With SevenNet-l3i5 (machine-learned potential), we obtain for TaLiO3 (space group P4/mbm) a relative energy E_rel (reference: Cmcm structure) of -58.42 meV/atom.

With LAK, we obtain for BaIrGa2 (space group P63/mmc) (remark: doubtful: it includes the strain energy of another functional's geometry) a relative energy E_rel (reference: Cmcm structure) of 2.42 meV/atom.

With RPA@r2SCAN, we obtain for YC (space group F-43m) a relative energy E_rel (reference: Cmcm structure) of 438.9 meV/atom.

With HSE06, we obtain for CoIr2Nb (space group P4/mmm) (remark: doubtful: it includes the strain energy of another functional's geometry) a relative energy E_rel (reference: Cmcm structure) of -8.41 meV/atom.